Calculated properties

Compound & Space group & System & Functional & Remark & Surface energy σ [J/m^2] \\
\hline
(100)-oriented B20 manganese silicide surface & - & - & PBEsol & - & 2.5 \\
(011)-oriented MnGa surface & Pmma & - & r2SCAN & - & 1.2 \\
(100)-oriented La3Mg4Sb5O21 surface & C2 & - & r²SCAN+U & - & 1.2 \\
(111)-oriented Co3Mn4SiO13(OH)3 surface & P1 & - & r²SCAN+rVV10 & may be polar & 1.5 \\
(10-1)-oriented Rb3LaF6 surface & P21/c & - & r2SCAN & - & 0.3 \\
(123)-oriented kesterite-type copper magnesium tin sulfide surface & - & - & r²SCAN+rVV10 & may be polar & 0.7 \\
(001)-oriented Mn2CuGa surface & I4/mmm & - & r2SCAN & - & 1.7 \\
Sr2Ca2MnTiGe2O12 & P1 & (1-10) surface & r2SCAN & - & 1.3 \\
Na2Sn2Se3 & C2/c & (20-1) surface & r²SCAN+rVV10 & - & 0.3 \\
BeInAl2SiN5 & Cc & (010) surface & r2SCAN & - & 1.9 \\
TmFeO3 & Pnma & (100) surface & r²SCAN+U & - & 1.4 \\
(100)-oriented Sn2B2O7 surface & C2/m & - & r2SCAN & - & 0.9 \\
(111)-oriented Nb6NiAl surface & Pm-3 & - & r2SCAN & - & 2.2 \\
(010)-oriented Ca2ReO4 surface & Pbca & - & r2SCAN & - & 1.3 \\
(130)-oriented chlorocyanogen surface & Pmmn & - & r²SCAN+rVV10 & - & 0.1 \\
(10-10)-oriented MnIr4Ga surface & P-6m2 & - & r2SCAN & - & 1.9 \\
(11-20)-oriented titanium nickel stannide surface & P63mc & no spin & r2SCAN & - & 1.9 \\
(0001)-oriented Ba3LaGaIr2O12 surface & R3m & - & r2SCAN & may be polar & 0.5 \\
(320)-oriented orthorhombic zinc silicon nitride surface & Pna21 & - & r2SCAN & may be polar & 2.4 \\
(102)-oriented ordered In0.2Al0.8N surface & P21 & - & r2SCAN & - & 2.1 \\
(11-20)-oriented AcMgAgSb2 surface & P3m1 & - & r²SCAN+rVV10 & - & 0.8 \\
(021)-oriented BiICl2 surface & Cmcm & - & r²SCAN+rVV10 & - & 0.2 \\
(01-12)-oriented CuSnCl3 surface & R3c & - & r2SCAN & - & 0.1 \\
(111)-oriented Ti3NbFe6Sb4 surface & Cmm2 & - & r2SCAN & - & 1.5 \\
(0001)-oriented Mn5Rh4Pt surface & R-3m & - & r2SCAN & - & 2.3 \\
(012)-oriented Na2Se2O7 surface & P-1 & - & r2SCAN & - & 0.3 \\
ZnGaAlSe4 & I-4 & (110) surface & r²SCAN+rVV10 & may be polar & 0.8 \\
FrAu & Pm-3m & (221) surface & r2SCAN & - & 0.2 \\
Ba2PI & R-3m & (0001) surface & r2SCAN & may be polar & 0.8 \\
TiW4Si3 & I4/mcm & (211) surface & r2SCAN & - & 2.4 \\
(103)-oriented Mg2TaN3 surface & Fddd & - & r2SCAN & - & 1.3 \\
(112)-oriented BeCN2 surface & I-4m2 & - & r2SCAN & - & 0.6 \\